Crystal & Symmetry & System & Functional & Fraction of hole resistivity due to acoustic-phonon scattering [%] & Density of states effective mass m*$_d$ of holes from HSE06 bands [mₑ] \\
\hline
CaZn2AsP & P3m1 & carriers: holes & PBEsol, with HSE06's band energies & 5 & 0.31 \\